| compound | space group | case | method | remark | result |
|---|---|---|---|---|---|
| alpha-quartz SiO₂ | P3₂21 | F(O)-Va(Si), charge 0, spin 1/2, about C1 symmetry, nucleus: O with 2 Si at 1.61 to 1.62 Å, 2.52 Å from the atom with the most spin | r²SCAN on HSE06 geometries | in a test radical the isotropic part was over 25% off the all-electron value | isotropic ¹⁷O hyperfine coupling a -5.48 MHz; axial ¹⁷O hyperfine coupling b (A∥ = a + 2b) -12.4 MHz |
| monoclinic HfO₂ | P2₁/c | Wᵢ center, charge +3, spin 1/2, about C1 symmetry, nucleus: O with 1 W at 2.08 Å and 3 Hf at 2.10 to 2.29 Å, 2.08 Å from the atom with the most spin | r²SCAN on HSE06 geometries | in a test radical the isotropic part was over 25% off the all-electron value | isotropic ¹⁷O hyperfine coupling a -6.40 MHz; axial ¹⁷O hyperfine coupling b (A∥ = a + 2b) -4.56 MHz |
| B1 MgO | - | P(O) center, charge +1, spin 1, about D3d symmetry, nucleus: O with 6 Mg at 2.08 to 2.10 Å, 5.95 Å from the atom with the most spin, mean of 6 alike | PBEsol on HSE06 geometries | - | isotropic ¹⁷O hyperfine coupling a -0.43 MHz; axial ¹⁷O hyperfine coupling b (A∥ = a + 2b) -0.45 MHz; quadrupole coupling eQVzz/h of ¹⁷O 0.06 MHz; net spin on the atom (in its Voronoi cell) 0.005 electrons |
| bixbyite In₂O₃ | Ia-3 | Mn(In) center, charge +1, spin 3/2, on the In site with 6 O at a mean 2.18 Å, about S6 symmetry, nucleus: O with 4 In at 2.11 to 2.23 Å, 4.02 Å from the atom with the most spin, mean of 6 alike | PBEsol on HSE06 geometries | - | isotropic ¹⁷O hyperfine coupling a -0.52 MHz; axial ¹⁷O hyperfine coupling b (A∥ = a + 2b) -0.25 MHz; quadrupole coupling eQVzz/h of ¹⁷O 1.58 MHz; net spin on the atom (in its Voronoi cell) 0.001 electrons |
| corundum (Al₂O₃) | - | Cuᵢ center, charge 0, spin 1/2, about C1 symmetry, nucleus: O with 4 Al at 1.85 to 2.02 Å, 1.85 Å from the atom with the most spin | PBEsol on HSE06 geometries | this charge is never the stable one | isotropic ¹⁷O hyperfine coupling a -32.2 MHz; axial ¹⁷O hyperfine coupling b (A∥ = a + 2b) -1.46 MHz; quadrupole coupling eQVzz/h of ¹⁷O 2.32 MHz; net spin on the atom (in its Voronoi cell) 0.013 electrons |
| monoclinic ZrO2 | P21/c | C on O's site, charge -1, spin 1/2, on the O site with 4 Zr at a mean 2.21 Å, about C1 symmetry, nucleus: O with 4 Zr at 2.16 to 2.25 Å, 2.69 Å from the atom with the most spin | DD-PBE0 on HSE06 geometries | this charge is never the stable one | isotropic ¹⁷O hyperfine coupling a -8.69 MHz; axial ¹⁷O hyperfine coupling b (A∥ = a + 2b) -5.10 MHz; quadrupole coupling eQVzz/h of ¹⁷O -0.73 MHz; net spin on the atom (in its Voronoi cell) 0.032 electrons |
| InGaZnO₄ | P2/m | Ag(Ga) center, Ga and Zn ordered in rows, charge +1, spin 1/2, about Cs symmetry, nucleus: O with 2 Zn at 1.99 to 2.00 Å, 1 Ga at 2.14 Å and 1 Ag at 2.25 Å, with the most spin | PBEsol on HSE06 geometries | - | isotropic ¹⁷O hyperfine coupling a -19.2 MHz; axial ¹⁷O hyperfine coupling b (A∥ = a + 2b) -53.8 MHz; quadrupole coupling eQVzz/h of ¹⁷O -6.59 MHz; net spin on the atom (in its Voronoi cell) 0.354 electrons |
| wurtzite ZnO | P6₃mc | Cr(Zn) center, charge +2, spin 1, about C3v symmetry, nucleus: O with 1 Cr at 1.79 Å and 3 Zn at 2.11 Å, 1.79 Å from the atom with the most spin | DD-PBE0 on HSE06 geometries | - | isotropic ¹⁷O hyperfine coupling a 0.98 MHz; axial ¹⁷O hyperfine coupling b (A∥ = a + 2b) 4.41 MHz; quadrupole coupling eQVzz/h of ¹⁷O -2.35 MHz; net spin on the atom (in its Voronoi cell) 0.026 electrons |
| C-type Y₂O₃ | - | Oᵢ center, charge -1, spin 1/2, about C1 symmetry, nucleus: O with 4 Y at 2.26 to 2.46 Å and 1 O at 2.29 Å, part of the defect and with the most spin | PBEsol on HSE06 geometries | this charge is never the stable one | isotropic ¹⁷O hyperfine coupling a -28.4 MHz; axial ¹⁷O hyperfine coupling b (A∥ = a + 2b) -81.4 MHz; quadrupole coupling eQVzz/h of ¹⁷O -9.69 MHz; net spin on the atom (in its Voronoi cell) 0.536 electrons |
| hexagonal La2O3 | P-3m1 | vacancy of O next to a vacancy of O, charge +1, spin 1/2, on the O site with 6 La at a mean 2.73 Å and the O site with 4 La at a mean 2.39 Å, about Cs symmetry, nucleus: O with 6 La at 2.59 to 2.82 Å, 2.59 Å from the atom with the most spin | PBEsol on HSE06 geometries | - | isotropic ¹⁷O hyperfine coupling a -4.94 MHz; axial ¹⁷O hyperfine coupling b (A∥ = a + 2b) -0.88 MHz; quadrupole coupling eQVzz/h of ¹⁷O 0.48 MHz; net spin on the atom (in its Voronoi cell) 0.007 electrons |
| hafnon (HfSiO₄) | - | Al(Si) center, charge +1, spin 1, about C2 symmetry, nucleus: O with 1 Al at 1.79 Å and 2 Hf at 2.19 to 2.36 Å, with the most spin, mean of 2 alike | PBEsol on HSE06 geometries | a lower, rearranged state exists; not a gapped ground state in this method | isotropic ¹⁷O hyperfine coupling a -8.87 MHz; axial ¹⁷O hyperfine coupling b (A∥ = a + 2b) -31.8 MHz; quadrupole coupling eQVzz/h of ¹⁷O -5.91 MHz; net spin on the atom (in its Voronoi cell) 0.494 electrons |
| beta-Ga₂O₃ | C2/m | F(O)-Va(Ga), charge +1, spin 3/2, on the Ga site with 4 O at a mean 1.84 Å and the O site with 3 Ga at a mean 1.91 Å, about Cs symmetry, nucleus: O with 2 Ga at 1.87 to 1.99 Å, with the most spin, mean of 2 alike | PBEsol on HSE06 geometries | the ground state is unsure | isotropic ¹⁷O hyperfine coupling a -10.6 MHz; axial ¹⁷O hyperfine coupling b (A∥ = a + 2b) -34.2 MHz; quadrupole coupling eQVzz/h of ¹⁷O -9.14 MHz; net spin on the atom (in its Voronoi cell) 0.746 electrons |
| diamond cubic Si | Fd-3m | Al(Si)-Oᵢ, charge 0, spin 1/2, about Cs symmetry, nucleus: O with 1 Si at 1.61 Å and 1 Al at 1.69 Å, part of the defect, 2.86 Å from the atom with the most spin | r²SCAN on HSE06 geometries | this charge is never the stable one; probably depends on the cell's size; sensitive to the k-mesh; rough, as it's sensitive to the k-mesh; in a test radical the isotropic part was over 25% off the all-electron value | isotropic ¹⁷O hyperfine coupling a -16.6 MHz; axial ¹⁷O hyperfine coupling b (A∥ = a + 2b) -2.84 MHz |
| rutile TiO2 | P42/mnm | vacancy of O, charge +1, spin 1/2, about Cs symmetry, nucleus: O with 3 Ti at 1.87 to 1.99 Å, 1.99 Å from the atom with the most spin | HSE06 hybrid DFT | the defect's images may have set the spin's place; its structure isn't quite that of the measured centre | isotropic ¹⁷O hyperfine coupling a 6.84 MHz; axial ¹⁷O hyperfine coupling b (A∥ = a + 2b) -3.25 MHz; net spin on the atom (in its Voronoi cell) 0.017 electrons; net s spin on the atom (in its PAW sphere) -0.001 electrons; net p spin on the atom (in its PAW sphere) -0.009 electrons |
| HfZrO4 | Pc | Al on Zr's site, polar orthorhombic phase, Hf and Zr in alternate (001) planes, charge +1, spin 1, about C1 symmetry, nucleus: O with 2 Hf at 2.02 to 2.21 Å and 1 Zr at 2.15 Å, 2.65 Å from the atom with the most spin | HSE06 hybrid DFT | a lower, rearranged state exists | isotropic ¹⁷O hyperfine coupling a -4.77 MHz; axial ¹⁷O hyperfine coupling b (A∥ = a + 2b) -5.08 MHz; quadrupole coupling eQVzz/h of ¹⁷O 1.85 MHz; field-gradient asymmetry η 0.59; net spin on the atom (in its Voronoi cell) 0.058 electrons; net s spin on the atom (in its PAW sphere) 0.002 electrons |
| 4H-SiC | - | O(C)-Va(C), 4H polytype, charge +1, spin 1/2, on the hexagonal site of C and the quasi-cubic site of C, about Cs symmetry, nucleus: O with 3 Si at 1.84 to 1.85 Å, part of the defect, 3.71 Å from the atom with the most spin | DD-PBE0 on HSE06 geometries | - | isotropic ¹⁷O hyperfine coupling a 3.54 MHz; axial ¹⁷O hyperfine coupling b (A∥ = a + 2b) 0.23 MHz; quadrupole coupling eQVzz/h of ¹⁷O 6.28 MHz; net spin on the atom (in its Voronoi cell) -0.004 electrons |